1. amorphous Al2O3 with 7.2 OH/nm², reaction C5H9O2* + H2 → tBuCOOH + H* at a full inhibitor layer of pivalic acid (bound by tBuCOOH + OH* → C5H9O2* + H2O; 3.6 per nm²), 1.11 nm² slab cell, gas phase at 10 Pa: transition-state theory on rev-vdW-DF2//r2SCAN+rVV10 (remark: r2SCAN+rVV10 missed its lab check on layers' densities and losses; a higher saddle may lie on the way; one patch of a glass that a learned potential made; the loss may only thin the layer; the slab has a lower form) log10 of the site-normalized net reaction rate in s⁻¹ at 150 °C, with competing channels neglected -16.8, log10 of the site-normalized net reaction rate in s⁻¹ at 250 °C, with competing channels neglected -12.0, log10 of the site-normalized net reaction rate in s⁻¹ at 350 °C, with competing channels neglected -9.2, log10 of the site-normalized net reaction rate in s⁻¹ at 450 °C, with competing channels neglected -7.5
2. SiO2(101) (α-cristobalite, 4.9 NH2/nm²), band of the antisymmetric N-H stretch of weakly hydrogen-bonded NH2 bonded to Si (3 modes per cell) at the reacting site before the step N-H* + Hf(NEtMe)4 → N-Hf(NEtMe)3* + HNEtMe, A_cell = 1.6 nm²: DFT (PBEsol) (remark: such values missed their lab check in r2SCAN+rVV10; one of several forms of this termination) intensity-weighted centroid of the harmonic frequencies 3506 cm^-1
3. the first intermediate in the aqueous cleavage of the Ti-O bond of Ti(OH)3-OSi(OH)3 (a cluster model of a silicate of Ti) by F⁻, 3 further explicit waters, etchant at 1 mol/L, a path on which the metal first binds the new group; at this point: with the bond whole and a new group other than water on the metal: B3LYP-D4/C-PCM distance between the central Ti and the leaving O 1.856 angstrom, length of the new Ti-F bond 1.843 angstrom, new bond–leaving group bond angle 109 deg
4. freestanding (111)-oriented film of cubic HfO2 (P-43m, 5 cation layers thick), at -4.5% biaxial strain, bare, held to its symmetry: r2SCAN on r2SCAN+rVV10 geometries (remark: not checked against measurements) bulk energy difference ΔE (equally strained parent crystal minus unstrained monoclinic P21/c) 285.0 meV per cation